First-principles data

| formula | symmetry | case | functional | remark | result |
|---|---|---|---|---|---|
| TiSi | Cmmm, #65 | -0.5% (010) biaxial strain | MACE-MPA-0 (machine-learned potential) | - | lowest zone-centre optic mode frequency (negative when imaginary) 143.1 cm^-1 |
| ordered Ge0.9Si0.1 | I-4m2, #119 | - | DFT-PBEsol | - | lowest zone-centre optic mode frequency (negative when imaginary) 59.02 cm^-1 |
| W7Co | C2/m, #12 | - | EAM (force field) | not the ground state | lowest zone-centre optic mode frequency (negative when imaginary) 108.3 cm^-1 |
| ScAlO3 | R3c, #161 | -1.5% (0001) biaxial strain | SevenNet-0 (machine-learned potential) | - | lowest zone-centre optic mode frequency (negative when imaginary) 234.9 cm^-1 |
| WSSe | P-3m1 | +2.4% uniaxial strain along [1-100], other dimensions held | PBE+D3(BJ) | - | lowest zone-centre optic mode frequency (negative when imaginary) 25.63 cm^-1 |
| ordered In0.5Ga0.5P | P3m1, #156 | -1.2% (0001) biaxial strain | GFN1-xTB (tight binding) | - | lowest zone-centre optic mode frequency (negative when imaginary) 53.13 cm^-1 |
| NaLaPb2O6 | I-42m, #121 | - | MACE-MPA-0 (machine-learned potential) | - | lowest zone-centre optic mode frequency (negative when imaginary) -161.2 cm^-1 |
| RuCoPtSi6 | I4mm, #107 | - | MACE-MPA-0 (machine-learned potential) | - | lowest zone-centre optic mode frequency (negative when imaginary) 77.59 cm^-1 |
| CoRh | C2/m | - | MACE-MPA-0 (machine-learned potential) | - | lowest zone-centre optic mode frequency (negative when imaginary) 99.96 cm^-1 |
| LaYAl2O6 | I-42m, #121 | - | SevenNet-0+D3(BJ) (machine-learned potential) | - | lowest zone-centre optic mode frequency (negative when imaginary) -107.9 cm^-1 |
| ordered Ga0.5Al0.5As0.5Sb0.5 | R3m, #160 | - | DFT-PBE | - | lowest zone-centre optic mode frequency (negative when imaginary) 55.17 cm^-1 |
| ordered CuCd0.5Zn0.5O2 | P4/mmm, #123 | - | DFT-PBEsol | - | lowest zone-centre optic mode frequency (negative when imaginary) 86.07 cm^-1 |
| KLaZr2O6 | P4/mmm, #123 | - | SevenNet-0 (machine-learned potential) | - | lowest zone-centre optic mode frequency (negative when imaginary) -82.75 cm^-1 |
| ordered Ge0.5Sn0.5O2 | Cmmm, #65 | uniaxial strain ε = +1.5% along [010] | SevenNet-l3i5 (machine-learned potential) | - | lowest zone-centre optic mode frequency (negative when imaginary) 125.7 cm^-1 |
| ordered Mg0.5Zn0.5O | R3m, #160 | - | DFT-PBE | - | lowest zone-centre optic mode frequency (negative when imaginary) 119.0 cm^-1; mean electronic dielectric constant ε_∞ 3.829 |
| ordered W0.5Mo0.5S2 | - | freestanding sheet, biaxially strained in plane by -2% | DFT-PBE | - | lowest zone-centre optic mode frequency (negative when imaginary) 148.8 cm^-1 |